Calculated properties

With r²SCAN, we obtain for TlSc<sub>4</sub>S<sub>3</sub> [P6<sub>3</sub>/mmc, #194] a shear modulus G of 51 GPa and a Young's modulus of 129 GPa.

With r²SCAN, we obtain for Sc<sub>5</sub>Se<sub>3</sub> [Pnma, #62] a volume per atom of 20 Å³ per atom.

With Pollmann-Büttner model on r2SCAN+rVV10, with the ions' screening, we obtain for Sb3AsS6 [Pmc21] a direct excitonic binding energy corrected for screening by lattice polarization of 0.0031 eV and a radius of the direct exciton with lattice screening of 40.5 Å.

Calculations on a (10-1)-oriented Ta<sub>3</sub>Ni<sub>7</sub> surface [P-1, #2] (spin-paired calculation) with r2SCAN+rVV10 yield a surface energy σ of 3.0 J m⁻².

Calculations on AgHf<sub>4</sub>N<sub>3</sub> [R-3m, #166] with r²SCAN yield a ΔE<sub>f</sub> of -1.4 eV per atom.

With r²SCAN, we obtain for Ca3RhGa3 [C2/m] a calculated bandgap of 0.0 eV.

With r²SCAN, we obtain for Ta<sub>2</sub>Fe<sub>3</sub>Ge [P6<sub>3</sub>/mmc, #194] a theoretical density of 12.22 g/cm^3, a formation energy with respect to competing phases of -39 meV atom⁻¹, an E<sub>coh</sub> per atom of 5.87 eV per atom and a DOS at E<sub>F</sub> of 0.88 per eV per atom.

With r²SCAN, we obtain for perovskite CaTcO<sub>3</sub> a magnetization M of 0.0 μ_B/atom.